Calculated properties

- amorphous Sn₀.₅₂Ge₀.₃In₀.₁₈O₁.₉₁: r2SCAN+rVV10 (remark: a learned potential made the glass; this method failed its lab check; its conductivities tend to be low) AF thermal conductivity at 300 K 0.760 W m-1 K-1, thermal diffusivity coefficient at 300 K 0.311 mm²/s
- amorphous indium tungsten oxide (W/(In+W) = 0.12): r2SCAN+rVV10 (remark: a learned potential made the glass; this method failed its lab check; its conductivities tend to be low) AF thermal conductivity at 300 K 0.734 W m-1 K-1, thermal diffusivity coefficient at 300 K 0.301 mm²/s
- amorphous tin indium oxide (In/(Sn+In) = 0.42): r2SCAN+rVV10 (remark: a learned potential made the glass; this method failed its lab check; its conductivities tend to be low) AF thermal conductivity at 300 K 0.782 W m-1 K-1, thermal diffusivity coefficient at 300 K 0.322 mm²/s
- amorphous Hf60Y34Nb6 oxide: r2SCAN+rVV10 (remark: a learned potential made the glass; this method failed its lab check; its conductivities tend to be low) AF thermal conductivity at 300 K 0.852 W m-1 K-1, thermal diffusivity coefficient at 300 K 0.341 mm²/s
- amorphous Se₀.₄₈Ge₀.₃Te₀.₂₂: r2SCAN+rVV10 (remark: a learned potential made the glass; this method failed its lab check; its conductivities tend to be low) AF thermal conductivity at 300 K 0.132 W m-1 K-1, thermal diffusivity coefficient at 300 K 0.106 mm²/s
- amorphous C66Si34 at 2.610 g/cm³: r2SCAN+rVV10 (remark: a learned potential made the glass; this method failed its lab check; its conductivities tend to be low) AF thermal conductivity at 300 K 1.14 W m-1 K-1, thermal diffusivity coefficient at 300 K 0.578 mm²/s
- amorphous In41Sn23Ga19W17 oxide: r2SCAN+rVV10 (remark: a learned potential made the glass; this method failed its lab check; its conductivities tend to be low) AF thermal conductivity at 300 K 0.712 W m-1 K-1, thermal diffusivity coefficient at 300 K 0.296 mm²/s
- amorphous Ge28S43Te22Se7: r2SCAN+rVV10 (remark: a learned potential made the glass; this method failed its lab check; its conductivities tend to be low) AF thermal conductivity at 300 K 0.150 W m-1 K-1, thermal diffusivity coefficient at 300 K 0.120 mm²/s
- amorphous Te₀.₇₂Sb₀.₂₈: r2SCAN+rVV10 (remark: a learned potential made the glass; this method failed its lab check; its conductivities tend to be low) AF thermal conductivity at 300 K 0.158 W m-1 K-1, thermal diffusivity coefficient at 300 K 0.139 mm²/s
- amorphous Zn₀.₇Zr₀.₂₂In₀.₀₈O₁.₂₆: r2SCAN+rVV10 (remark: a learned potential made the glass; this method failed its lab check; its conductivities tend to be low) AF thermal conductivity at 300 K 0.850 W m-1 K-1, thermal diffusivity coefficient at 300 K 0.321 mm²/s
- amorphous Ta82Al18 oxide: r2SCAN+rVV10 (remark: a learned potential made the glass; this method failed its lab check; its conductivities tend to be low) AF thermal conductivity at 300 K 0.682 W m-1 K-1, thermal diffusivity coefficient at 300 K 0.309 mm²/s
- amorphous Zn₀.₇₂Al₀.₂₈O₁.₁₄: r2SCAN+rVV10 (remark: a learned potential made the glass; this method failed its lab check; its conductivities tend to be low) AF thermal conductivity at 300 K 0.747 W m-1 K-1, thermal diffusivity coefficient at 300 K 0.288 mm²/s
- melt-quenched amorphous HfAlZrOxNy (Hf:Al:Zr = 77:15:8, O:N = 58:42): r2SCAN+rVV10 (remark: a learned potential made the glass; this method failed its lab check; its conductivities tend to be low) AF thermal conductivity at 300 K 0.819 W m-1 K-1, thermal diffusivity coefficient at 300 K 0.330 mm²/s
- amorphous S₀.₆₁Sb₀.₂₁Te₀.₁₈: r2SCAN+rVV10 (remark: a learned potential made the glass; this method failed its lab check; its conductivities tend to be low) AF thermal conductivity at 300 K 0.171 W m-1 K-1, thermal diffusivity coefficient at 300 K 0.127 mm²/s
- amorphous Hf53Zr47 oxynitride with 13% N: r2SCAN+rVV10 (remark: a learned potential made the glass; this method failed its lab check; its conductivities tend to be low) AF thermal conductivity at 300 K 0.900 W m-1 K-1, thermal diffusivity coefficient at 300 K 0.357 mm²/s
- amorphous Al₀.₅₅Sc₀.₃₅Si₀.₁O₁.₅₅: r2SCAN+rVV10 (remark: a learned potential made the glass; this method failed its lab check; its conductivities tend to be low) AF thermal conductivity at 300 K 1.25 W m-1 K-1, thermal diffusivity coefficient at 300 K 0.527 mm²/s